Computed values

r2SCAN run on CaPd2P2 in I4/mmm finished: volume per atom = 17 Å^3/atom
r2SCAN+U+rVV10 run on monoclinic Br12MoS2 in C2/m finished: ρ_calc = 3.44 g/cc, decomposition energy (negative if stable) = 45 meV atom⁻¹
r2SCAN+U run on KNiInF6 in P312 (remark: the magnetic order is undecided) finished: total magnetic moment per atom = 0.2 Bohr magnetons per atom
r2SCAN run on monoclinic F6Hg2Re in C2/m finished: total magnetic moment per atom = 0.0 Bohr magnetons per atom
r2SCAN run on cubic CaCo2CsO6 in Fm-3m finished: total magnetic moment per atom = 0.7 Bohr magnetons per atom
HSEsol run on hexagonal Br2Pb in P-62m finished: formation enthalpy = -0.9 eV per atom [measured: Br2Pb (orthorhombic, Pnma): formation enthalpy = -278.7 kJ/mol (298 K)]
PBE run on CrVO4-type VPO4 in Cmcm finished: ρ_calc = 3.66 g/cc, decomposition energy (negative if stable) = -6 meV atom⁻¹, E_coh per atom = 5.77 eV per atom
HSE06 run on tetragonal O2RbSc in I-42d finished: theoretical minimum direct band gap = 4.99 eV, ρ_calc = 3.51 g/cc
HSEsol run on monoclinic Bi4Br5Li in Cm finished: volume per atom = 35 Å^3/atom
r2SCAN run on α-MoNa2O4 finished: shear modulus of elasticity = 33.4 GPa, Young's modulus E = 85 GPa
r2SCAN run on tetragonal N2NpY in P4/nmm finished: ρ_calc = 9.85 g/cc, decomposition energy (negative if stable) = 2 meV atom⁻¹, E_coh per atom = 6.27 eV per atom, density of states at the Fermi energy = 0.42 per eV per atom
r2SCAN+U run on tetragonal CoO2 in I-42d finished: theoretical minimum direct band gap = 1.71 eV
r2SCAN run on trigonal Li2ScSn2V in P-3m1 finished: shear modulus of elasticity = 50 GPa, Young's modulus E = 119 GPa
r2SCAN run on rhombohedral Na2O6RhTi in R3 finished: volume per atom = 12 Å^3/atom
HSE06 run on monoclinic In2O5Ti2 in C2/m finished: formation enthalpy = -2.3 eV per atom
r2SCAN run on cubic AlF6Rb3 in Fm-3m finished: ρ_calc = 3.79 g/cc, decomposition energy (negative if stable) = 5 meV atom⁻¹, E_coh per atom = 4.52 eV per atom
HSE06 run on Ba3CaSi2O8 in P-3m1 finished: theoretical band gap = 6.4 eV
PBE run on orthorhombic B4Ho2OsRe in Pmn21 finished: ρ_calc = 12.45 g/cc, decomposition energy (negative if stable) = 6 meV atom⁻¹, density of states at the Fermi energy = 0.52 per eV per atom
r2SCAN run on orthorhombic CaEr6Po2Rh2 in Imm2, element: F (remark: 4f levels left out) finished: theoretical E_g (F-filled) = 0.00 eV
HSE06 run on thortveitite-type As2Mg2O7 finished: theoretical band gap = 5.5 eV
r2SCAN+rVV10 run on rhombohedral Rb2S4SbSc in R-3m finished: total magnetic moment per atom = 0.0 Bohr magnetons per atom
r2SCAN+rVV10 run on Cd3AsI3 in Amm2 finished: ρ_calc = 5.11 g/cc, E_coh per atom = 2.12 eV per atom
r2SCAN run on hexagonal Al3CuPd2Sc3 in P-62m finished: shear modulus of elasticity = 38 GPa, Young's modulus E = 103 GPa
HSE06 run on NaLiGeO3 in C2/m finished: theoretical minimum direct band gap = 6.02 eV, ρ_calc = 4.42 g/cc, decomposition energy (negative if stable) = 53 meV atom⁻¹
r2SCAN run on trigonal NTa2 in P-3m1 finished: ρ_calc = 15.59 g/cc, E_coh per atom = 7.81 eV per atom, density of states at the Fermi energy = 0.375 per eV per atom [measured: NTa2 (P63/mmc): cohesive energy = 7.98 eV per atom (atomization enthalpy at 298 K, thermochemical cycle); NTa2 (hexagonal): density = 15.81 g/cm³]
r2SCAN+rVV10 run on tetragonal F4Te in I41/amd finished: total magnetic moment per atom = 0.0 Bohr magnetons per atom
PBE run on orthorhombic K2Pd3S4 in Fddd finished: total magnetic moment per atom = 0.0 Bohr magnetons per atom
r2SCAN run on cubic Ba2InO6Pu in Fm-3m finished: theoretical minimum direct band gap = 1.26 eV
r2SCAN run on cubic EuN2Nb in Fd-3m finished: total magnetic moment per atom = 1.7 Bohr magnetons per atom
r2SCAN+rVV10 run on cubic FTl in P213 finished: formation enthalpy = -1.9 eV per atom [measured: FTl (Pbcm): formation enthalpy = -324.7 kJ/mol, or -1.683 eV/atom (298 K)]
r2SCAN run on body-centered cubic Al finished: ρ_calc = 2.76 g/cc, decomposition energy (negative if stable) = 114 meV atom⁻¹, E_coh per atom = 3.48 eV per atom, density of states at the Fermi energy = 0.39 per eV per atom [measured: Al (Fm-3m): density = 2.7 g/cm³ (cast); Al (fcc, Fm-3m): cohesive energy = 324 kJ/mol (0 K)]
r2SCAN+rVV10 run on cubic FLi3Te in Pm-3m finished: formation enthalpy = -1.9 eV per atom